When Y5O7 (C2/m) (+4.5% uniaxial strain along [010]) is calculated with HISS, the theoretical E_gap is 0.00 eV.